First-principles data

Q: What does PBEsol give for the band of the O-H stretch of hydrogen-bonded OH bonded to Si (the higher in wavenumber of 2 such; one mode per cell) at the reacting site after the step O-Hf(C5H5)(NMe2)2* → O-HfH(C5H5)(NMe2)* + MeN=CH2 (earlier: HfCp(NMe2)3 binds at O-H and loses NMe2 as HNMe2) on α-cristobalite SiO2(101) with 4.9 single silanols per nm² (1.6 nm² cell) (remark: such values missed their lab check in r2SCAN+rVV10; the product may have lower forms)?
A: The harmonic normal-mode frequency is 3329 1/cm.